Task: estimate the r2SCAN result for HfPtSn2S8 (space group C2/m).
Answer: mean Pt-site bond distance (CN = 6) 2.413 Å

Task: estimate the r2SCAN result for RbCa2TaO5 (space group Immm).
Answer: volume per atom 15 Å³/atom

Q: What does SevenNet-l3i5 (machine-learned potential) give for LaNiBi2 (space group P4/nmm) (in the LaPdBi2 lattice)?
A: The lowest zone-centre optic mode frequency (negative when imaginary) is -34.57 cm⁻¹.

Q: What does LDA give for Cs2SeI4 (space group I4/mmm) (+3% (001) biaxial strain)?
A: The theoretical minimum direct band gap is 1.477 eV.